With RPBE//rev-vdW-DF2, we obtain for atomic C adsorbed on Rh(211) precovered with 9.4 CO per nm² (1.07 nm² cell) (remark: the same calculation in rev-vdW-DF2 missed its lab check on clean surfaces) a formation energy relative to CH$_4$(g) and H$_2$(g) of 1.58 eV and a change in E$_{ads}$ with respect to the pristine surface (positive = less strongly bound) of 0.24 eV.
With r²SCAN+rVV10//rev-vdW-DF2, we obtain for H adatom on Ir(211) already carrying 12.8 F atoms/nm² (cell cross-section 1.09 nm^2) (remark: the same calculation in rev-vdW-DF2 missed its lab check on clean surfaces) a formation energy referenced to gas-phase H$_2$ of -0.41 eV and a change in E$_{ads}$ with respect to the pristine surface (positive = less strongly bound) of 0.50 eV.